We ran rVV10 on Sr2RuFeO6 [P4/mmm] and found that its mean density of states in a window of roughly ±0.2 eV centred on E_F is 0.487 states/eV per atom and its largest atomic spin magnetic moment is 2.773 μ_B.
We ran AM05 on CsCl-type ZnAu and found that its mean density of states in a window of roughly ±0.2 eV centred on E_F is 0.227 states/eV per atom.
When a sheet of ZrSiCSn is calculated with PW91, the mean density of states in a window of roughly ±0.2 eV centred on E_F is 1.013 states/eV per atom.
When Ta2TiC3 [P-3m1] is calculated with DFT-PBEsol, the mean density of states in a window of roughly ±0.2 eV centred on E_F is 0.314 states/eV per atom.
When Nb [Im-3m] is calculated with DFT (LDA), the mean density of states in a window of roughly ±0.2 eV centred on E_F is 1.451 states/eV per atom and the average electron speed at the Fermi level is 5.831 10⁵ m/s.
We ran DFT-PBE on PbSiSb2 [R3m] and found that its mean density of states in a window of roughly ±0.2 eV centred on E_F is 0.293 states/eV per atom and its average electron speed at the Fermi level is 4.513 10⁵ m/s.
As measured, CoPd3 (phase not stated) at ambient pressure has an ordered moment of 2 μB (for Co, neutron diffraction). We ran WC on CoPd3 [P63/mmc] (at 4 GPa) and found that its mean density of states in a window of roughly ±0.2 eV centred on E_F is 1.338 states/eV per atom, its spin polarization near the Fermi level is -72.28 % and its largest atomic spin magnetic moment is 2.091 μ_B.
We ran DFT-PBE on HfTi2NbN4 [Pmm2] (at 3 GPa) and found that its mean density of states in a window of roughly ±0.2 eV centred on E_F is 0.397 states/eV per atom.
We ran DFT (LDA) on CoNiGeSi [Pmc21] (+1.5% [100] uniaxial strain) and found that its mean density of states in a window of roughly ±0.2 eV centred on E_F is 0.352 states/eV per atom.
When TaTi3Si4 [Pmmm] (under biaxial strain of -2.4% in the (100) plane) is calculated with DFT-PBEsol, the mean density of states in a window of roughly ±0.2 eV centred on E_F is 0.579 states/eV per atom.
When HfTi4N5 [Immm] (at a pressure of 8 GPa) is calculated with RPBE, the mean density of states in a window of roughly ±0.2 eV centred on E_F is 0.403 states/eV per atom.
We ran DFT-PBE on MoTiSi2 [R-3m] and found that its mean density of states in a window of roughly ±0.2 eV centred on E_F is 0.608 states/eV per atom and its average electron speed at the Fermi level is 3.563 10⁵ m/s.
We ran DFT-PBE on MnFePtPd [P4mm] (same cell size and shape as MnFePtNi) and found that its mean density of states in a window of roughly ±0.2 eV centred on E_F is 1.166 states/eV per atom, its average electron speed at the Fermi level is 2.532 10⁵ m/s, its spin polarization near the Fermi level is -71.44 % and its largest atomic spin magnetic moment is 3.648 μ_B.
When NbC [P3m1] is calculated with DFT-PBE, the mean density of states in a window of roughly ±0.2 eV centred on E_F is 0.424 states/eV per atom.
We ran DFT-PBE on rock-salt TiC (under biaxial strain of +0.75% in the (001) plane) and found that its mean density of states in a window of roughly ±0.2 eV centred on E_F is 0.151 states/eV per atom, its average electron speed at the Fermi level is 5.671 10⁵ m/s, its strain-induced change in total energy is 1.986 meV atom⁻¹ and its mean in-plane normal stress in the tension-positive convention is 4.116 GPa.
We ran DFT-PBE on AuGaH4 [Cmmm] and found that its mean density of states in a window of roughly ±0.2 eV centred on E_F is 0.014 states/eV per atom.